a-SiO2 (4.1 OH/nm²), reaction OH* + PhPO3H2 → C6H6O3P* + H2O (PhPO3H2 = phenylphosphonic acid), 1.45 nm² periodic slab model | r²SCAN+rVV10 (remark: one patch of a glass that a learned potential made; the slab has a lower form) | d_Si-O (new bond, product state): 1.62 Å